{"formula": "α-ZrCr2", "case": "+3% equibiaxial strain in (111)", "xc": "r²SCAN", "density of states within about 0.2 eV of the Fermi energy [states/eV per atom]": 0.627, "strain energy [meV atom⁻¹]": 18.39, "mean biaxial stress (tension positive) [GPa]": 6.494}
{"formula": "TiNb5Co4Ni2", "sg": "Imm2", "xc": "TM", "remark": "doubtful: the cells may be in different spin or electronic states, so their differences needn't come from the stated change", "density of states within about 0.4 eV of the Fermi energy [states/eV per atom]": 0.981}
{"formula": "Mg1 S1 Se1 Zn1", "sg": "Pm", "case": "+0.8% equibiaxial strain in (001)", "xc": "LDA", "strain energy [meV atom⁻¹]": 0.956, "mean biaxial stress (tension positive) [GPa]": 0.932}
{"formula": "Co2 Er1 Zr1", "sg": "Fm-3m", "xc": "GGA-PBEsol", "relative energy E_rel (reference: P4/mmm structure) [meV atom⁻¹]": 54.31, "Poisson's ratio (Voigt–Reuss–Hill average)": 0.325, "longitudinal wave speed cL in a polycrystal [km/s]": 4.370, "vt (polycrystal) [km/s]": 2.225, "ΘD (elastic) [K]": 293.4}
{"formula": "Co1 Fe5 Ni1", "sg": "R3m", "xc": "PET-OMat-S (machine-learned potential)", "mean atomic volume [Å³/atom]": 10.6}
{"formula": "Mn2CoPd3", "sg": "Cmmm", "xc": "r²SCAN", "magnetization M [μB/atom]": 1.84}
{"formula": "ordered Ge0.25Si0.75", "sg": "Pmmn", "xc": "GGA-PBEsol", "mean atomic volume [Å³/atom]": 20.8}
{"formula": "Ba2BiSbO6", "sg": "R-3", "xc": "r²SCAN", "median optical excitation energy [eV]": 7.603}